{"formula": "cubic ScNiRhSn", "sg": "F-43m", "xc": "DFT (r2SCAN)", "partial DOS of Sc 3d states at E_F per eV and Sc atom": 0.34, "partial DOS of Ni 3d states at E_F per eV and Ni atom": 0.59, "partial DOS of Rh 4d states at E_F per eV and Rh atom": 0.54, "partial DOS of Sn 5s states at E_F per eV and Sn atom": 0.028, "partial DOS of Sn 5p states at E_F per eV and Sn atom": 0.30}
{"formula": "tetragonal MgFeRhO4", "sg": "P4_122", "xc": "r2SCAN+U", "conduction-band effective mass parallel to the ab plane [m_e]": 4.0, "c-axis electron effective mass [m_e]": 3.8}